rhombohedral Sc₂IrNi₃ [R3̄m, no. 166], substitutional lutetium on the scandium site, 1 of 8 replaced / DFT-PBEsol / substitutional energy: 0.1 eV
trirutile Ta₂VO₆, substitutional zirconium on the tantalum site, 1 of 8 replaced / r2SCAN+D3(BJ) (remark: not the ground state) / substitutional energy: -1.9 eV
tetragonal CaRhSi [P4/nmm, no. 129], substitutional indium on the silicon site, 1 of 8 replaced / BEEF-vdW (remark: doubtful: it includes the strain energy of another functional's geometry) / substitutional energy: 1.0 eV
cubic CaPtSi [P2₁3, no. 198], substitutional tin on the silicon site, 1 of 16 replaced / MACE-MPA-0 (machine-learned potential) / substitutional energy: 0.9 eV
rhombohedral ordered Si₀.₅Ge₀.₂₅Sn₀.₂₅ [R3̄m, no. 166], substitutional cobalt on the silicon site (next to 3 Ge and 1 Sn), 1 of 16 replaced / DFT-PBEsol / substitutional energy: 1.3 eV
tetragonal PtAg₃ [I4/mmm, no. 139], substitutional copper on the silver site (site 1 of 2), 1 of 24 replaced / DFT-PBEsol / substitutional energy: 0.2 eV
orthorhombic V₃C₂ [Cmcm, no. 63], substitutional iron on the vanadium site (4-fold site), 1 of 18 replaced / PET-OMat-S (machine-learned potential) / substitutional energy: 1.2 eV
tetragonal La₂Ni₄GeP₃ [P4̄m2, no. 115], substitutional antimony on the germanium site, 1 of 4 replaced / MACE-MPA-0 (machine-learned potential) / substitutional energy: 0.8 eV
tetragonal TiPd₂ [I4/mmm, no. 139], substitutional gold on the palladium site, 1 of 18 replaced / PET-OMat-S (machine-learned potential) / substitutional energy: 0.0 eV
triclinic Sr₂Zn₂P₃ [P1̄, no. 2], substitutional tin on the phosphorus site (4-fold site), 1 of 12 replaced / MACE-MPA-0+D3(BJ) (machine-learned potential) / substitutional energy: 1.8 eV
Ba3Mg4La [P4/mmm], Zr substituting for La, 1 in 4 / DFT-PBEsol / substitutional energy: 0.9 eV
Bi2Se3O10 [C2/c], In substituting for Se (4-fold site), 1 in 6 / DFT (LDA) (remark: doubtful: it includes the strain energy of another functional's geometry) / substitutional energy: 1.6 eV